Simulation summary

1. a 2-atom Sb cluster on Si(111), with one H on each top Si atom, lowest flat-lying form: r2SCAN+rVV10 shortest Sb-Sb distance in the cluster 2.48 angstrom, shortest adsorbate–H(surface) distance 3.15 angstrom, net atomic charge summed over the cluster, Bader method 0.03 e, net spin magnetization of the cluster by Hirshfeld partitioning 0.0 μ_B, binding energy of the cluster to the surface, relative to the free cluster in the same frozen geometry (positive if bound) 0.21 eV